Calculated properties

When defect chalcopyrite Ga2ZnTe4 is calculated with HSE06, the calculated lowest direct bandgap is 1.93 eV and the calculated Eg^SOC is 1.57 eV. Experimentally, it has a band gap of 1.35 eV (defect chalcopyrite, 298 K, structure uncertain) and a band gap of 1.35 eV (defect chalcopyrite, 298 K). We ran r2SCAN on chlorine in an interstitial position (Cl_i) in orthorhombic IrSi and found that its partial atomic volume of a single added Cl atom is 30.1 Å³ and its Δμ_tot of the cell upon incorporation of a single Cl atom is 0.00 Bohr magnetons.